Computed values

Within RPBE on rescaled r2SCAN geometries, a free-standing [111] nanowire (d = 1.24 nm) of Nb [Im-3m] (19 atoms per period) (remark: functionals differ widely on its moments) is found to have a largest atomic magnetic moment of 0.00 μB.
Within DFT-r2SCAN, a free-standing 0.92 nm diameter [111] nanowire of Ir [Fm-3m] (31 atoms per repeat) (remark: a lower magnetic state may have been missed; magnetic here, unlike the bulk, perhaps spuriously; functionals differ widely on its moments) is found to have a largest atomic magnetic moment of 0.67 μB, a lowest atomic magnetic moment (negative if opposed to the largest) of -0.19 μB and a net sum of the atomic magnetic moments (per 31-atom cell) of 8.03 μB.
A free-standing [2-1-10] nanowire (d = 1.54 nm) of C1 W1 [P-6m2] (W26C26 per period, 52 atoms in total) was studied in PBEsol on rescaled r2SCAN geometries (remark: functionals differ widely on its moments; its moments gain little, and may vanish with more k-points), where its largest atomic magnetic moment equals 0.00 μB.
Within DFT-r2SCAN, a free-standing (110) slab, 0.4 nm thick, of Rh [Fm-3m] (3 monolayers) (remark: magnetic here, unlike the bulk, perhaps spuriously; functionals differ widely on its moments) is found to have a largest atomic magnetic moment of 0.38 μB, a lowest atomic magnetic moment (negative if opposed to the largest) of 0.22 μB and a net sum of the atomic magnetic moments (per 3-atom cell) of 0.82 μB.